Simulation summary

## K4Al3Si3O12Cl (space group P-43n), ion: K, by: vacancy, directions: 1
a learned potential (on structures that it relaxed and DFT didn't) results
ML-potential V_K hopping barrier E_mig for the easiest percolating pathway: 0.79 eV